Computed values

Calculations on the 180° wall between polar domains on the (10-10) plane of wurtzite Zn0.833Cd0.167O (inversion domain boundary of zigzag IDB* type, one randomly generated alloy arrangement with 216 sites) with LDA on r2SCAN+rVV10 geometries (remark: not checked against measurements) yield a wall energy of 168 mJ/m² and a mean barrier for the wall to move one step, held flat of 252 mJ/m².
Calculations on the 180° wall between polar domains on the (21-30) plane of wurtzite AlN (IDB* wall with one kink per 2.5 unit cells, moving by kink propagation, -2% biaxial strain in the basal plane) with PBEsol (remark: not checked against measurements) yield a wall energy of 318.4 mJ/m², a barrier for the whole wall to move one step of 228.1 mJ/m² and a change in polarization across the wall of 287.4 μC/cm².
Calculations on the 180° wall between polar domains on the (21-30) plane of wurtzite ZnO (IDB* wall with one kink per 2.5 unit cells, moving by kink propagation, +4% biaxial strain in the basal plane) with HSE06 on r2SCAN+rVV10 geometries (remark: not checked against measurements) yield a wall energy of 127.3 mJ/m² and a barrier for the whole wall to move one step of 47.7 mJ/m².
Calculations on the 180° domain wall on (010) in polar orthorhombic (Pca21) HfO2 (tetragonal mode keeps its sign, polar-layer registry maintained, lattice strain of -3% in a and 0% in b, normal to the polar direction) with LDA on r2SCAN+rVV10 geometries (remark: not checked against measurements) yield a wall energy of 402.3 mJ/m² and a barrier for the whole wall to move one step (with oxygen staying in its cation tetrahedron) of 69.1 mJ/m².
Calculations on the 180° domain wall on (010) in polar orthorhombic (Pca21) ZrO2 (with the tetragonal pattern reversed and the polar layers in register, which is locally Pbca, strained across the polar axis by -3% along a and 0% along b) with HSE06 on r2SCAN+rVV10 geometries (remark: not checked against measurements) yield a wall energy of -27.5 mJ/m² and a barrier for the whole wall to move one step (with oxygen staying in its cation tetrahedron) of 295.5 mJ/m².
Calculations on LiNb0.864Ta0.136O3 (space group R3c), 180° domain boundary on (11-20) (the Y wall, one random arrangement of 220 sites) with LDA on r2SCAN+rVV10 geometries (remark: not checked against measurements) yield a wall energy of 109 mJ/m² and a mean barrier for the wall to move one step, held flat of 27 mJ/m².
With r2SCAN+rVV10, we obtain for the 180° wall between polar domains on the (10-10) plane of wurtzite Al0.574Mg0.213Zr0.213N (inversion domain boundary of zigzag IDB* type, one randomly generated alloy arrangement with 216 sites) (remark: not checked against measurements) a wall energy of 178 mJ/m².
With r2SCAN on r2SCAN+rVV10 geometries, we obtain for the 180° wall between polar domains on the (10-10) plane of wurtzite Al0.750Y0.250N (inversion domain boundary of zigzag IDB* type, one randomly generated alloy arrangement with 216 sites) (remark: not checked against measurements) a wall energy of 106 mJ/m² and a mean barrier for the wall to move one step, held flat of 412 mJ/m².
Calculations on the 180° wall between polar domains on the (10-10) plane of wurtzite BN (zigzag-type domain wall, IDB* configuration, strained biaxially by +4% transverse to the polar axis) with r2SCAN (remark: not checked against measurements) yield a wall energy of 677.2 mJ/m², a barrier for the whole wall to move one step of 1563.5 mJ/m² and a change in polarization across the wall of 402.9 μC/cm².
Calculations on the 180° domain wall on (110) in polar orthorhombic (Pca21) Hf0.5Zr0.5O2 (with the tetragonal pattern kept and the polar layers in register, cations ordered in planes that alternate along b) with LDA on r2SCAN+rVV10 geometries (remark: not checked against measurements) yield a wall energy of 335.2 mJ/m² and a barrier for the whole wall to move one step (with oxygen staying in its cation tetrahedron) of 70.4 mJ/m².
Calculations on the 180° wall between polar domains on the (31-40) plane of wurtzite MgS (kinked IDB*, kink spacing 3½ cells, migrating by kink motion) with r2SCAN+rVV10 (remark: not checked against measurements) yield a wall energy of 101.4 mJ/m², a barrier for the whole wall to move one step of 50.2 mJ/m², a field that removes the barrier for the whole wall to move at 0 K of 19 MV/cm and a change in polarization across the wall of 109.3 μC/cm².
With PBEsol on r2SCAN+rVV10 geometries, we obtain for the 180° wall between polar domains on the (10-10) plane of wurtzite Al0.167Sc0.417Ga0.417N (inversion domain boundary of zigzag IDB* type, one randomly generated alloy arrangement with 216 sites) (remark: not checked against measurements) a wall energy of 162 mJ/m² and a mean barrier for the wall to move one step, held flat of 252 mJ/m².
Calculations on the 180° domain wall on (010) in polar orthorhombic (Pca21) Hf0.944Ce0.056O2 (wall type with unswitched tetragonal distortion and zero relative shift of the polar layers, one random distribution of the cations, 216 sites in the model) with LDA on r2SCAN+rVV10 geometries (remark: not checked against measurements) yield a wall energy of 428 mJ/m² and a mean barrier for the wall to move one step, held flat (with oxygen staying in its cation tetrahedron) of 55 mJ/m².
Calculations on the 180° wall between polar domains on the (31-40) plane of wurtzite GaN (IDB* wall with one kink per 3.5 unit cells, moving by kink propagation, +2% biaxial strain in the basal plane) with PBEsol (remark: not checked against measurements) yield a wall energy of 313.4 mJ/m², a barrier for the whole wall to move one step of 126.4 mJ/m² and a change in polarization across the wall of 253.0 μC/cm².
Calculations on the 180° domain wall on (21-30) in wurtzite SiC (an IDB* with a kink every 2½ cells, whose step moves those kinks, at +4% biaxial strain across the polar axis) with LDA on r2SCAN+rVV10 geometries (remark: not checked against measurements) yield a wall energy of 444.3 mJ/m² and a barrier for the whole wall to move one step of 309.0 mJ/m².
With r2SCAN on r2SCAN+rVV10 geometries, we obtain for the 180° wall between polar domains on the (10-10) plane of wurtzite Al0.741Zn0.130Hf0.130N (inversion domain boundary of zigzag IDB* type, one randomly generated alloy arrangement with 216 sites) (remark: not checked against measurements) a wall energy of 178 mJ/m² and a mean barrier for the wall to move one step, held flat of 366 mJ/m².
Calculations on the 180° wall between polar domains on the (11-20) plane of wurtzite Ga0.625Sc0.375N (armchair inversion domain boundary, single random configuration of 240 sites) with HSE06 on r2SCAN+rVV10 geometries (remark: not checked against measurements) yield a wall energy of 223 mJ/m² and a mean barrier for the wall to move one step, held flat of 155 mJ/m².
With HSE06 on r2SCAN+rVV10 geometries, we obtain for the 180° domain wall on (10-10) in wurtzite Zn0.750Mg0.250O (the zigzag inversion boundary IDB*, one random arrangement of 216 sites) (remark: not checked against measurements) a wall energy of 135 mJ/m² and a mean barrier for the wall to move one step, held flat of 215 mJ/m².
With HSE06 on r2SCAN+rVV10 geometries, we obtain for the 180° domain wall on (100) in tetragonal PbTiO3 (remark: not checked against measurements) a wall energy of 243.6 mJ/m².
Calculations on the 180° wall between polar domains on the (11-20) plane of wurtzite Al0.833Y0.167N (armchair inversion domain boundary, single random configuration of 240 sites) with r2SCAN on r2SCAN+rVV10 geometries (remark: not checked against measurements) yield a wall energy of 236 mJ/m² and a mean barrier for the wall to move one step, held flat of 243 mJ/m².
Calculations on the 180° wall between polar domains on the (10-10) plane of wurtzite InN (zigzag IDB*) with RPA@r2SCAN on r2SCAN+rVV10 geometries (remark: not checked against measurements; in a short cell, with convergence untested) yield a wall energy of 218 mJ/m² and a barrier for the whole wall to move one step of 380.0 mJ/m².
Calculations on the 180° domain wall on (10-10) in wurtzite Al0.167Ga0.833N (the zigzag inversion boundary IDB*, one random arrangement of 216 sites) with HSE06 on r2SCAN+rVV10 geometries (remark: not checked against measurements) yield a wall energy of 315 mJ/m² and a mean barrier for the wall to move one step, held flat of 560 mJ/m².
With LDA on r2SCAN+rVV10 geometries, we obtain for the 180° wall between polar domains on the (11-20) plane of wurtzite Ga0.817Sc0.183N (armchair inversion domain boundary, single random configuration of 240 sites) (remark: not checked against measurements) a wall energy of 315 mJ/m² and a mean barrier for the wall to move one step, held flat of 253 mJ/m².
With r2SCAN, we obtain for the 180° wall between polar domains on the (31-40) plane of wurtzite GaP (IDB* wall with one kink per 3.5 unit cells, moving by kink propagation, -3% biaxial strain in the basal plane) (remark: not checked against measurements) a wall energy of 336.9 mJ/m², a barrier for the whole wall to move one step of 168.2 mJ/m² and a change in polarization across the wall of 199.8 μC/cm².